First-principles data

ScAuGaAl4 in P4/mmm was studied in r2SCAN, where its calculated density equals 5.627 g/cc, its average distance from each atom to its closest neighbor equals 2.675 Å, its a-axis lattice constant equals 4.238 Å, its unit-cell parameter c equals 6.893 Å and its average Au-site bond length (8 nearest neighbors) equals 2.592 Å.
Within HSE06, MnFePt2Ni4 in C222 is found to have an electronic DOS in a window of about ±0.4 eV centered on the Fermi energy of 0.331 states/eV per atom, a spin polarisation in the vicinity of the Fermi level of -36.15 %, a largest local magnetic moment (spin contribution) of 4.225 μ_B and an energy relative to the composition-weighted average of FePtNi₂ and MnPtNi₂ in their I4̄m2 forms of -4.078 meV/atom.